DFT results

Task: estimate the r2SCAN+U result for monoclinic Fe2O3(OH) (C2/m).
Answer: net magnetic moment μ 0.0 μ_B/atom

Q: What does r2SCAN+U give for triclinic Y2Cr3O12 (yttrium chromium oxide) (P1)?
A: The net magnetic moment μ is 0.0 μ_B/atom.

Q: What does r2SCAN+rVV10 give for RbLiSiP2 (P21/c)?
A: The net magnetic moment μ is 0.0 μ_B/atom.

Task: estimate the DFT-r2SCAN result for tetragonal Li4Zn2Al4Si5 (lithium zinc aluminum silicide) (I-4).
Answer: net magnetic moment μ 0.0 μ_B/atom

Task: estimate the r2SCAN+U+rVV10 result for Cs2KCrF5 (I4/mmm).
Answer: net magnetic moment μ 0.0 μ_B/atom

Q: What does DFT-PBE give for hexagonal KSnSb (potassium tin antimonide) (P6_3mc)?
A: The net magnetic moment μ is 0.0 μ_B/atom.

Task: estimate the r2SCAN+rVV10 result for orthorhombic BaSb2O4 (Pccn).
Answer: net magnetic moment μ 0.0 μ_B/atom

Q: What does DFT-PBE give for orthorhombic Ta5Nb5B7C3 (Amm2)?
A: The net magnetic moment μ is 0.0 μ_B/atom.

Q: What does DFT-r2SCAN give for orthorhombic YNiMn2O6 (yttrium nickel manganese oxide) (Immm)?
A: The net magnetic moment μ is 0.6 μ_B/atom.

Q: What does DFT-PBE give for Cs2NaYCl6 (Fm-3m)?
A: The net magnetic moment μ is 0.0 μ_B/atom.

Q: What does r2SCAN+U give for orthorhombic Ba4Mn3O9 (barium manganese oxide) (Imm2)?
A: The net magnetic moment μ is 0.0 μ_B/atom.

Task: estimate the r2SCAN+rVV10 result for monoclinic AgCO2 (P2_1/c).
Answer: net magnetic moment μ 0.0 μ_B/atom

Q: What does r2SCAN+U give for monoclinic RbCuFeF7 (rubidium copper iron fluoride) (Cm)?
A: The net magnetic moment μ is 0.0 μ_B/atom.

Q: What does DFT-r2SCAN give for tetragonal Ba3Mn2Ni4As6 (barium manganese nickel arsenide) (I4/mmm)?
A: The net magnetic moment μ is 0.0 μ_B/atom.

Task: estimate the DFT-r2SCAN result for Hf2Ni3Be14 (R-3m).
Answer: net magnetic moment μ 0.0 μ_B/atom

Task: estimate the DFT-r2SCAN result for rhombohedral NiMnSe2 (nickel manganese selenide) (R-3m).
Answer: net magnetic moment μ 0.8 μ_B/atom

Task: estimate the r2SCAN+rVV10 result for NaBa2IO6 (Fm-3m).
Answer: net magnetic moment μ 0.0 μ_B/atom

Task: estimate the DFT-PBEsol result for monoclinic Li2AgAuS2 (lithium silver gold sulfide) (C2/c).
Answer: net magnetic moment μ 0.0 μ_B/atom

Q: What does DFT-PBE give for rhombohedral NaMnFeH7 (sodium manganese iron hydride) (R3m)?
A: The net magnetic moment μ is 0.0 μ_B/atom.

Task: estimate the r2SCAN+U result for CrMoF6 (R-3).
Answer: net magnetic moment μ 0.0 μ_B/atom

Q: What does DFT-r2SCAN give for CsKMnSe4 (Cc)?
A: The net magnetic moment μ is 0.0 μ_B/atom.

Q: What does DFT-HSE06 give for gamma-Li3N?
A: The net magnetic moment μ is 0.0 μ_B/atom.

Q: What does DFT-PBE give for orthorhombic Ho3Pt2Si3 (holmium platinum silicide) (Cmcm) (remark: 4f moments left out)?
A: The net magnetic moment μ is 0.0 μ_B/atom.

Task: estimate the DFT-HSE06 result for monoclinic BiB2AsO6 (C2).
Answer: net magnetic moment μ 0.0 μ_B/atom

Task: estimate the r2SCAN+rVV10 result for orthorhombic LiReO4 (lithium rhenium oxide) (Cmcm).
Answer: net magnetic moment μ 0.0 μ_B/atom

Q: What does r2SCAN+rVV10 give for tetragonal BaCu6P2 (barium copper phosphide) (P4/mmm)?
A: The net magnetic moment μ is 0.0 μ_B/atom.

Q: What does DFT-r2SCAN give for monoclinic AsO2Cl3 (Cc)?
A: The net magnetic moment μ is 0.0 μ_B/atom.

Q: What does DFT-PBE give for TmNi2Al3 (P6/mmm) (remark: 4f moments left out)?
A: The net magnetic moment μ is 0.0 μ_B/atom.

Q: What does r2SCAN+rVV10 give for orthorhombic HgAuSBr (Pnma)?
A: The net magnetic moment μ is 0.0 μ_B/atom.

Task: estimate the DFT-r2SCAN result for hexagonal ZrNiAs (zirconium nickel arsenide) (P-62m).
Answer: net magnetic moment μ 0.0 μ_B/atom

Task: estimate the DFT-r2SCAN result for hexagonal Ac3HfAs5 (actinium hafnium arsenide) (P6_3/m).
Answer: net magnetic moment μ 0.0 μ_B/atom

Q: What does DFT-r2SCAN give for hexagonal HfTa2W2C5 (hafnium tantalum tungsten carbide) (P6_3/mmc)?
A: The net magnetic moment μ is 0.0 μ_B/atom.